Ta2Al3Sn [Fmmm] by optB88-vdW => E_f 0.05 eV atom⁻¹
NaLiSn2F6 [R3] by DFT-HSE06 => E_f -2.54 eV atom⁻¹
CuHf2Nb2 [I4/mmm, tetragonal] by DFT-HSE06 => E_f -0.03 eV atom⁻¹
KRbTe [F-43m, cubic] by WC => E_f -1.10 eV atom⁻¹
In5GaP5Sb [Pmm2] by DFT-HSE06 (remark: doubtful: it includes the strain energy of another functional's geometry) => E_f -0.30 eV atom⁻¹
AgGaP2SSe5 [P1, triclinic] by rVV10 => E_f -0.20 eV atom⁻¹
Al2Ga2SrY [Imm2, orthorhombic] by DFT (LDA) => E_f -0.47 eV atom⁻¹
Y2Rh6BC [Fm-3m] by MS1 => E_f -0.62 eV atom⁻¹
MgIn2Se4 [P-42m] by PET-OMAD-S (machine-learned potential) => E_f -0.71 eV atom⁻¹
ordered In0.25Ga0.75P0.25Sb0.75 [R3m, rhombohedral] by PET-OMat-S (machine-learned potential) => E_f -0.14 eV atom⁻¹
PbCdSe2 [P-4m2] by DFT-r2SCAN => E_f -0.58 eV atom⁻¹
CuIn [C2/m, monoclinic] by PET-OMAD-S (machine-learned potential) => E_f 0.04 eV atom⁻¹
SnVS4 [R3m] by optB88-vdW => E_f -0.71 eV atom⁻¹
Cu4Ni [C2/m, monoclinic] by DFT-HSE06 (remark: doubtful: it includes the strain energy of another functional's geometry) => E_f 0.06 eV atom⁻¹
In3Al2N4Sb [Imm2] by DFT-PBEsol => E_f -0.27 eV atom⁻¹
Cu3NiY4 [P4/mmm, tetragonal] by optB86b-vdW => E_f -0.30 eV atom⁻¹